Simulation summary

r²SCAN run on rhombohedral Ta3P6TeO24 (R3, no. 146) finished: energy above hull (E_hull) = 23 meV/atom, energy of cohesion = 5.83 eV per atom, calculated density = 4.19 g/cm3, formation energy with SOC = -2.457 eV per atom
r²SCAN run on Ni6Pt (C2/m) finished: elastic modulus c44 = 74.5 GPa, elastic modulus c55 = 123 GPa, elastic modulus c66 = 136 GPa, elastic modulus c15 = 31.2 GPa, elastic modulus c25 = -14.6 GPa, elastic modulus c35 = -14.8 GPa
r²SCAN run on orthorhombic Ca2IrCu (Amm2, no. 38), 193Ir Mössbauer parameters finished: Ir isomer shift relative to Ir metal = 1.83 mm/s
r2SCAN+rVV10 run on orthorhombic Cs2NiRh2Se4 (Fmmm, no. 69) finished: electron band mass = 4.40 mₑ
r²SCAN run on Si (C2/m) finished: first-order pressure coefficient of the electronic gap = -16.7 meV/GPa, calculated band-gap deformation potential dE_g/d ln V = 1.47 eV, calculated derivative of the smallest direct gap with respect to ln V = 0.88 eV, bulk modulus = 87.9 GPa; vs lab value: Si (Fd-3m): pressure slope of the gap = -14.1 meV/GPa (indirect), bulk modulus = 99 GPa (experimental reference value)
r²SCAN run on rhombohedral La4MgAgZn2 (R-3m, no. 166) finished: bare Drude plasma energy = 3.06 eV, minimum principal-axis bare plasma energy ħω_p,min = 2.97 eV, lowest plasmon frequency = 4.84 eV, transparency window width above the plasmon energy = 0.00 eV, Q_LSP (−ε′/ε″) at 633 nm = 0.25, αs (opaque sample) = 39 %
r²SCAN run on monoclinic Th2TaNbN6 (P2_1/c, no. 14) finished: absolute value of eQV_zz/h at the tantalum nucleus = 610 MHz, maximum tantalum nuclear quadrupole resonance (NQR) frequency = 121 MHz, Vzz at the Nb nucleus = 3.07 ×10²¹ V/m², EFG asymmetry parameter η at the Nb site = 0.86, absolute value of eQV_zz/h at the niobium nucleus = 23.7 MHz, maximum niobium nuclear quadrupole resonance (NQR) frequency = 3.71 MHz
HSE run on monoclinic K2LaPuSe4 (P2/m, no. 10) finished: calculated smallest valence-to-conduction band separation at the same k-point = 2.15 eV
r²SCAN run on monoclinic V2Ni8As (C2/m, no. 12) finished: arsenic 4p occupation number per atom = 3.8, As 4p-band center vs. EF (occupied states) = -5.55 eV
r²SCAN run on KCu2InF8 (I422) finished: mean atomic volume = 12.9 Å³ per atom
r²SCAN run on monoclinic TlCoMnS3 (P2_1/m, no. 11) finished: shortest Co–S distance = 2.25 Å, shortest Mn–S distance = 2.37 Å, shortest Tl–S distance = 3.20 Å
r²SCAN run on orthorhombic FrSbTeO6 (Imma, no. 74) finished: heat of formation = -1.50 eV per atom
r²SCAN run on Hf2Cu2Al3 (Cmcm) finished: Vzz at the Cu nucleus = 4.14 ×10²¹ V/m², EFG asymmetry parameter η at the Cu site = 0.21, absolute value of eQV_zz/h at the copper nucleus = 22.0 MHz, maximum copper nuclear quadrupole resonance (NQR) frequency = 11.1 MHz
HSE run on PbNiCo3O8 (C2/m) finished: calculated smallest valence-to-conduction band separation at the same k-point = 1.26 eV, calculated SOC-corrected band gap = 1.27 eV
r²SCAN run on trigonal Nb4W3Mo2 (P-3m1, no. 164) finished: bulk modulus K = 243 GPa
r²SCAN run on Ir2B3 (P63/mmc) finished: average Bader volume of Ir = 15.7 Å^3, average Bader volume of B = 6.5 Å^3